First-principles data

- BiSnPdSb in No. 6, on the lattice of NiSnBiSb: r²SCAN N(E) within ~0.2 eV of E_F 0.433 states/eV per atom
- Sn2AgSb in No. 166, -1.5% biaxial strain in the (0001) plane, other dimensions held: r²SCAN N(E) within ~0.2 eV of E_F 0.380 states/eV per atom, mean Fermi speed 10.36 10⁵ m/s, strain energy 4.770 meV/atom, mean in-plane stress σ_∥ (positive = tensile) -1.962 GPa
- TiS in No. 187, at 16 GPa: LDA N(E) within ~0.2 eV of E_F 0.157 states/eV per atom, mean Fermi speed 2.398 10⁵ m/s
- Tl4Se5Te in No. 87: r²SCAN N(E) within ~0.2 eV of E_F 0.513 states/eV per atom
- Hf5Mg in No. 189: SCAN N(E) within ~0.2 eV of E_F 0.834 states/eV per atom
- Nb2TiZr3Ge4 in No. 38: HSE06 N(E) within ~0.2 eV of E_F 0.347 states/eV per atom
- Fe2YGeP in No. 107, +2.4% uniaxial strain along [110], other dimensions held: TPSS N(E) within ~0.2 eV of E_F 0.531 states/eV per atom
- Al3Mn2Cu in No. 123: WC N(E) within ~0.2 eV of E_F 0.502 states/eV per atom, spin polarization near the Fermi level -24.30 %, largest atomic spin magnetic moment 2.128 Bohr magnetons
- Ca6Ba in No. 148: r²SCAN N(E) within ~0.2 eV of E_F 1.411 states/eV per atom
- GaInTa4 in No. 12: LDA N(E) within ~0.2 eV of E_F 0.827 states/eV per atom
- Ru2MoAl3 in No. 123, on the lattice of Ti3MoRu2: GAM N(E) within ~0.2 eV of E_F 0.881 states/eV per atom, G_VRH 82.99 GPa, isotropic Young's modulus in the Voigt–Reuss–Hill (VRH) scheme 208.2 GPa, elastic modulus C11 203.7 GPa, elastic modulus C12 106.6 GPa, elastic modulus C13 108.7 GPa
- Ge3Si2C in No. 8, +2% biaxial strain in the (001) plane, other dimensions held: r²SCAN N(E) within ~0.2 eV of E_F 0.057 states/eV per atom, strain energy 10.38 meV/atom, mean in-plane stress σ_∥ (positive = tensile) 4.631 GPa
- Ag5Cu in No. 65: r²SCAN N(E) within ~0.2 eV of E_F 0.281 states/eV per atom
- Hf3SiC in No. 63, -1.6% biaxial strain in the (001) plane: r²SCAN N(E) within ~0.2 eV of E_F 0.484 states/eV per atom, strain energy 8.945 meV/atom, mean in-plane stress σ_∥ (positive = tensile) -5.594 GPa
- ZnPt6W in No. 123: rMGGAC N(E) within ~0.2 eV of E_F 0.478 states/eV per atom
- Au2Ir3 in No. 166: r²SCAN N(E) within ~0.2 eV of E_F 0.978 states/eV per atom